Simulation summary

Q: What does r²SCAN and r²SCAN+rVV10 give for defect chalcopyrite HgGa2Te4 (remark: signs depend on the cell's orientation)?
A: The linear EO (Pockels) coefficient r41 is -7.09 pm/V, the linear EO (Pockels) coefficient r63 is -5.89 pm/V, the linear EO (Pockels) coefficient r51 is 1.40 pm/V and the linear EO (Pockels) coefficient r13 is 1.18 pm/V.

Task: estimate the DFT-r2SCAN result for Ca4HoO(BO3)3 in Cm, monoclinic (remark: signs depend on the cell's orientation).
Answer: linear EO (Pockels) coefficient r53 0.73 pm/V, linear EO (Pockels) coefficient r13 0.73 pm/V, linear EO (Pockels) coefficient r23 -0.65 pm/V and linear EO (Pockels) coefficient r51 0.45 pm/V